Simulation summary

* wolframite-type ScTaO<sub>4</sub>, Pt substitutional on Sc, 12.5% Pt substitution: DSH calculated widest gap in the density of states around E<sub>F</sub> 3.301 eV, calculated E<sub>gap</sub> (HOMO-LUMO) 3.301 eV, cell spin magnetic moment 1 μ_B, maximum site-projected spin moment 0.633 μ_B
* NiAu<sub>2</sub>In, slab cut parallel to the (100) plane, thickness ≈ 8 Å, indexed as {110} in the underlying tetragonal cell, Al substituted for the outermost In: r²SCAN (remark: doubtful) D(E) averaged from about 0.2 eV below to about 0.2 eV above E<sub>F</sub> 0.424 states/eV per atom